Computed values

1. Si-H bond of Si(SiH₃)F₂-H, a model cluster for silicon, oxidized by aqueous H₂O₂ in the presence of F⁻, 3 more explicit waters, c(etchant) = 1 mol/L, etchant preassembled, oxidation in multiple steps: r2SCAN-D4/SMD//B3LYP-D4 (remark: this method missed its lab check) Δ‡G at 25 °C (greatest increase from the reactants or any preceding local minimum, counting those off the path) 43.0 kJ mol⁻¹, log10 of the per-bond transition state theory rate in s⁻¹ at 25 °C with 1 M preformed etchant complex 5.3